{"compound": "MgRuRhSb", "space_group": "F-43m, no. 216", "method": "DFT (r2SCAN)", "CIELAB lightness": 77, "CIELAB a* (+ red, − green)": -4, "b*": 10, "C*ab": 11}
{"compound": "ErPd2Si", "space_group": "Pnma, no. 62", "method": "DFT (r2SCAN)", "CIELAB lightness": 78, "CIELAB a* (+ red, − green)": -1, "b*": 5, "C*ab": 5}
{"compound": "RbAu2Tl2", "space_group": "C2/m, no. 12", "method": "DFT (r2SCAN)", "CIELAB lightness": 75, "CIELAB a* (+ red, − green)": 7, "b*": 1, "C*ab": 7}
{"compound": "BaRuGa2Al", "space_group": "P4/mmm", "method": "DFT (r2SCAN)", "CIELAB lightness": 72, "CIELAB a* (+ red, − green)": -2, "b*": 1, "C*ab": 3}
{"compound": "La2Ni2Al3", "space_group": "C2/m, no. 12", "method": "DFT (r2SCAN)", "CIELAB lightness": 79, "CIELAB a* (+ red, − green)": 0.00, "b*": 1, "C*ab": 1}
{"compound": "Y3Mg3AuAl2", "space_group": "P-62m, no. 189", "method": "DFT (r2SCAN)", "CIELAB lightness": 84, "CIELAB a* (+ red, − green)": -4, "b*": 8, "C*ab": 9}
{"compound": "Nb5ZnB2", "space_group": "I4/mcm", "method": "DFT (r2SCAN)", "CIELAB lightness": 78, "CIELAB a* (+ red, − green)": 2, "b*": 0.00, "C*ab": 2}
{"compound": "CoPdCu", "space_group": "P4/nmm, no. 129", "method": "DFT (r2SCAN)", "CIELAB lightness": 84, "CIELAB a* (+ red, − green)": 1, "b*": 6, "C*ab": 6}
{"compound": "CuZnGa", "space_group": "Pnma, no. 62", "method": "DFT (r2SCAN)", "CIELAB lightness": 84, "CIELAB a* (+ red, − green)": 4, "b*": -1, "C*ab": 4}
{"compound": "La3Mg2Au3In", "space_group": "Amm2, no. 38", "method": "DFT (r2SCAN)", "CIELAB lightness": 82, "CIELAB a* (+ red, − green)": -1, "b*": 6, "C*ab": 6}
{"compound": "ZrSi2", "space_group": "P6222, no. 180", "method": "DFT (r2SCAN)", "CIELAB lightness": 78, "CIELAB a* (+ red, − green)": -1, "b*": 1, "C*ab": 2}
{"compound": "NbGa", "space_group": "Cmcm, no. 63", "method": "DFT (r2SCAN)", "CIELAB lightness": 76, "CIELAB a* (+ red, − green)": 2, "b*": 3, "C*ab": 4}